Task: estimate the PBE result for W6Cr7 (space group R-3m) (remark: without LO-TO splitting).
Answer: highest phonon wavenumber at q = 0 (without LO–TO splitting) 392 cm⁻¹

Task: estimate the MACE-MPA-0 (machine-learned potential) result for Rh3Ni2 (space group C2/m) (remark: without LO-TO splitting).
Answer: highest phonon wavenumber at q = 0 (without LO–TO splitting) 211 cm⁻¹

Q: What does RPBE give for SrCdSnH2 (space group P3m1) (remark: without LO-TO splitting)?
A: The highest phonon wavenumber at q = 0 (without LO–TO splitting) is 1281 cm⁻¹.

Task: estimate the MACE-MPA-0 (machine-learned potential) result for Cu$_5$Ni$_2$ (space group C2/m) (remark: without LO-TO splitting).
Answer: highest phonon wavenumber at q = 0 (without LO–TO splitting) 232 cm⁻¹

Task: estimate the PET-OMat-S (machine-learned potential) result for CTaTi (space group R3m) (remark: without LO-TO splitting).
Answer: highest phonon wavenumber at q = 0 (without LO–TO splitting) 655 cm⁻¹

Q: What does PBEsol give for CoCu (space group Pmmn) (remark: without LO-TO splitting)?
A: The highest phonon wavenumber at q = 0 (without LO–TO splitting) is 286 cm⁻¹.

Task: estimate the SevenNet-l3i5 (machine-learned potential) result for AgCo (space group P$\bar{6}$m2) (remark: without LO-TO splitting).
Answer: highest phonon wavenumber at q = 0 (without LO–TO splitting) 238 cm⁻¹

Task: estimate the SevenNet-0 (machine-learned potential) result for N$_3$NbTi$_2$ (space group C2/m) (remark: without LO-TO splitting).
Answer: highest phonon wavenumber at q = 0 (without LO–TO splitting) 553 cm⁻¹